{"formula": "layered hexagonal (held flat) GaN with Nd on 16.7% of the cation sites", "case": "stress-free, one quasi-random Ga40Nd8N48 cell", "xc": "r2SCAN+rVV10", "effective coordination number of Ga": 3.5, "mean bond length of Ga [Å]": 1.952, "effective coordination number of Nd": 4.5, "mean bond length of Nd [Å]": 2.322, "effective coordination number of N": 3.2, "mean bond length of N [Å]": 1.966}
{"formula": "rocksalt-structured GaN with 8.33% of its cation sites taken by Ca and 8.33% by Zr", "case": "stress-free, one quasi-random Ga40Ca4Zr4N48 cell", "xc": "r2SCAN+rVV10", "effective coordination number of Ga": 4.6, "mean bond length of Ga [Å]": 2.045, "effective coordination number of Zr": 5.6, "mean bond length of Zr [Å]": 2.202, "effective coordination number of Ca": 5.8, "mean bond length of Ca [Å]": 2.396}